{"compound": "OH-terminated α-cristobalite SiO2(101) with 4.9 OH nm⁻² as single silanols", "system": "reaction O-SnMe3* + NH3 → O-SnMe2(NH2)* + CH4 (co-reactant's ligand exchange; following O-H* + SnMe4 → O-SnMe3* + CH4; the grafted Sn is bonded to one O of the surface), slab area 1.63 nm² per cell", "method": "r²SCAN+rVV10", "newly formed Sn–N bond distance in the final state [Å]": 2.06, "newly formed H–O bond distance in the final state [Å]": 1.01}